First-principles data

InAg$_{5}$ [P$\bar{6}$2m], Ga-on-In substitution (GaIn), 1 in 6
functional: vdW-DF2
remark: doubtful: it includes the strain energy of another functional's geometry
substitution energy: 0.13 eV

(100) CuY$_{2}$Te surface [Cmcm], 8.1 Å film
functional: HSE06
theoretical bandgap energy: 0.00 eV

Al$_{2}$Cu$_{9}$Sc [C2/m], neutral O interstitial (O$_{i}$), 36-atom cell, from the pure elements
functional: r2SCAN
E$_{f}$: -2.95 eV

Cd2ZnS3 [Cm], Se substituting for S (site 5 of 6), 1 in 18
functional: HSE06+SOC
theoretical largest energy gap near the Fermi level: 2.432 eV
theoretical electronic gap between occupied and empty levels: 2.432 eV